Computed values

* AlGa<sub>7</sub>Sb<sub>3</sub>As<sub>5</sub> (Pm): PBEsol E<sub>form</sub> -0.2 eV atom⁻¹
* WMo<sub>3</sub>S<sub>4</sub>Se<sub>4</sub> (R3m): rVV10 (remark: doubtful: it includes the strain energy of another functional's geometry) E<sub>form</sub> -0.7 eV atom⁻¹
* AgTe<sub>2</sub>Se (I4/mmm): r2SCAN+D4 E<sub>form</sub> 0.0 eV atom⁻¹
* IrAg<sub>3</sub> (Pm-3m): PET-OMat-S (machine-learned potential) E<sub>form</sub> 0.4 eV atom⁻¹
* Li<sub>4</sub>Ge<sub>2</sub>Se<sub>5</sub>S (P1): PET-MAD-S 1.6 (machine-learned potential) E<sub>form</sub> -0.9 eV atom⁻¹
* Hf<sub>2</sub>LaNaO<sub>6</sub> (Imm2): MACE-MPA-0 (machine-learned potential) E<sub>form</sub> -3.4 eV atom⁻¹
* parkerite-type Bi<sub>2</sub>Pd<sub>3</sub>Se<sub>2</sub>: RPBE E<sub>form</sub> -0.3 eV atom⁻¹
* WHfMo2S5Se3 (Pm): r²SCAN (remark: doubtful: it includes the strain energy of another functional's geometry) E<sub>form</sub> -0.9 eV atom⁻¹
* Cr<sub>2</sub>Rb<sub>3</sub>Cl<sub>9</sub> (P6<sub>3</sub>/mmc): PBEsol E<sub>form</sub> -1.6 eV atom⁻¹
* InTiO<sub>3</sub> (R3c): SCAN (remark: doubtful: it includes the strain energy of another functional's geometry) E<sub>form</sub> -2.4 eV atom⁻¹
* Ag<sub>3</sub>GaMg<sub>8</sub>Li<sub>4</sub> (Pm-3m): PBE E<sub>form</sub> -0.2 eV atom⁻¹
* TaNbP2O10 (P4mm): WC E<sub>form</sub> -2.5 eV atom⁻¹
* Ga<sub>8</sub>Se<sub>5</sub>S<sub>3</sub> (P3m1): PBE+D4 (remark: doubtful: it includes the strain energy of another functional's geometry) E<sub>form</sub> -0.6 eV atom⁻¹
* Ni<sub>2</sub>PtCoSi<sub>4</sub> (Pm): r2SCAN+rVV10 E<sub>form</sub> -0.5 eV atom⁻¹
* Al<sub>4</sub>GaN<sub>5</sub> (Imm2): MACE-MPA-0 (machine-learned potential) E<sub>form</sub> -1.3 eV atom⁻¹
* Al<sub>2</sub>SbP (R3m): PBE (remark: doubtful: it includes the strain energy of another functional's geometry) E<sub>form</sub> -0.3 eV atom⁻¹
* In<sub>2</sub>PAs (R3m): PBE+D3(BJ) (remark: doubtful: it includes the strain energy of another functional's geometry) E<sub>form</sub> -0.2 eV atom⁻¹
* Mg<sub>2</sub>BaSb<sub>2</sub> (P-3m1): PET-OMat-S (machine-learned potential) E<sub>form</sub> -0.8 eV atom⁻¹
* MoReSe2S2, sheet: PET-MAD-S 1.6 (machine-learned potential) E<sub>form</sub> -0.6 eV atom⁻¹
* CdHgZn3S5 (R3m): PBE (remark: doubtful: it includes the strain energy of another functional's geometry) E<sub>form</sub> -0.6 eV atom⁻¹
* AlGa<sub>2</sub>PAs<sub>2</sub> (Cm): PBEsol+D3(BJ) (remark: doubtful: it includes the strain energy of another functional's geometry) E<sub>form</sub> -0.3 eV atom⁻¹
* SbAsTa<sub>2</sub>O<sub>8</sub> (Pnn2): LDA (remark: doubtful: it includes the strain energy of another functional's geometry) E<sub>form</sub> -2.5 eV atom⁻¹
* SnGe2O6 (C2): vdW-DF E<sub>form</sub> -1.4 eV atom⁻¹
* CaPbHf2O6 (Pmm2): MACE-MPA-0 (machine-learned potential) E<sub>form</sub> -3.1 eV atom⁻¹